Calculated properties

Lu$_{2}$NiGa in P4/mmm / MACE-MPA-0 (machine-learned potential) / C$_{44}$: 42.18 GPa / Hill-averaged Poisson ratio: 0.306 / isotropic aggregate V$_{P}$: 3.676 km s⁻¹ / v$_{t}$ (polycrystal): 1.945 km s⁻¹ / Debye temperature from elastic wave velocities: 239.1 K
Nb2CrN3 in I4/mmm / PET-OMat-S (machine-learned potential) / C$_{44}$: 69.43 GPa / Hill-averaged Poisson ratio: 0.320 / isotropic aggregate V$_{P}$: 7.507 km s⁻¹ / v$_{t}$ (polycrystal): 3.860 km s⁻¹ / Debye temperature from elastic wave velocities: 588.5 K
KRhSe$_{2}$ in R$\bar{3}$m / PET-OMat-S (machine-learned potential) / C$_{44}$: 25.21 GPa / Hill-averaged Poisson ratio: 0.263 / isotropic aggregate V$_{P}$: 4.075 km s⁻¹ / v$_{t}$ (polycrystal): 2.312 km s⁻¹ / Debye temperature from elastic wave velocities: 267.6 K
MgCd$_{3}$Zn$_{2}$Se$_{6}$ in P3m1 / PET-OMAD-S+D3(BJ) (machine-learned potential) / C$_{44}$: 12.72 GPa / Hill-averaged Poisson ratio: 0.379 / isotropic aggregate V$_{P}$: 3.812 km s⁻¹ / v$_{t}$ (polycrystal): 1.683 km s⁻¹ / Debye temperature from elastic wave velocities: 193.4 K